Calculated properties

DFT (PBEsol) gives Co10TiAl (Imm2, #44) a formation energy per atom of -0.12 eV per atom.

r2SCAN meta-GGA gives Al5N2As3 (Imm2, #44) (keeping the Ga5N2As3 lattice) a ⟨d_NN⟩ of 2.107 Å and an average distance from the Al site to its first coordination shell of 2.012 Å.

DFT (PBEsol) predicts that LaMo2B2N (I4/mmm) (remark: doubtful: the cell is unstable against strain in DFT) has a C11 of 238.7 GPa, a C12 of 262.6 GPa, a C13 of 93.41 GPa, a C33 of 459.6 GPa and a C44 of 96.32 GPa.

DD-RSH-CAM predicts that K2CaCl4 (C2/m) has a calculated E_g of 8.76 eV.